{"formula": "AlN(10-10), with one NH2 on each top Al and one H on each top N", "case": "surface N atom (bonded to 2 H and Al, and to Zn of the adsorbate; donating an H bond to N; level with the adsorbate-free surface's top heavy atom) beside the adsorbed product of the step N-H* + ZnEt2 → N-ZnEt* + C2H6, coverage 1.08 per nm²", "xc": "HSE06 ΔSCF on r²SCAN+rVV10 geometries", "remark": "its lab check passed, but had no case like this; the product may have lower forms", "BE(N 1s) relative to E_vac of the surface prior to adsorption (single-line experimental calibration) [eV]": 402.54, "N 1s relative binding energy (substrate line set to zero) [eV]": 1.60}
{"formula": "SiO2(101) (α-cristobalite, single SiOH: 4.9 nm⁻²)", "case": "N atom (in a molecule with no bond to the surface; bonded to C and Mo; one of 2 alike) of intact adsorbed Mo(NtBu)2(NMe2)2, coverage 0.61 per nm²", "xc": "r²SCAN ΔSCF on r²SCAN+rVV10 geometries", "remark": "its lab check passed, but had no case like this", "BE(N 1s) relative to E_vac of the surface prior to adsorption (single-line experimental calibration) [eV]": 403.07}
{"formula": "adsorbate-free Cu (111) facet", "case": "N atom (in a molecule with no bond to the surface; bonded to H and 2 C) of intact adsorbed pyrrole, coverage 1.14 per nm²", "xc": "PBEsol ΔSCF on r²SCAN+rVV10 geometries", "remark": "its lab check passed, but had no case like this; a charge-transfer final state, so the main line may lie higher", "N 1s binding energy (referenced to the Fermi level, calibrated to one measured line) [eV]": 400.44}
{"formula": "NH/TiN(111) (1 ML, bulk-continuation N sites)", "case": "surface N atom (bonded to 2 H and 3 Ti; donating an H bond to Br; 0.2 Å above the adsorbate-free surface's top heavy atom) beside reacted HBr (split into Br (with no bond to the surface) and H (on N)), coverage 1.08 per nm²", "xc": "r²SCAN ΔSCF on r²SCAN+rVV10 geometries", "remark": "its lab check passed, but had no case like this; an idealized termination; other products may be lower", "N 1s binding energy (referenced to the Fermi level, calibrated to one measured line) [eV]": 397.78, "N 1s relative binding energy (substrate line set to zero) [eV]": 0.56, "initial-state term of ΔEB(N 1s) relative to the substrate line [eV]": -0.49, "relaxation contribution to the N 1s chemical shift with respect to the substrate peak [eV]": 1.05}